Calculated properties

When KWSbO6 (pyrochlore-related, Fd-3m) is measured, the density is 5.4886 g/cm³ (powder, calculated from X-ray cell). When KWSbO6 in P1 is calculated with DFT-r2SCAN, the theoretical density is 5.95 g/cc and the cohesive energy (E_coh) is 5.15 eV atom⁻¹.

When LuZnSn in P6_3/mmc is calculated with DFT-r2SCAN, the theoretical density is 9.05 g/cc, the signed distance to the hull of all other phases (positive above) is -42 meV/atom, the cohesive energy (E_coh) is 3.57 eV atom⁻¹ and the N(E_F) is 0.15 per eV per atom.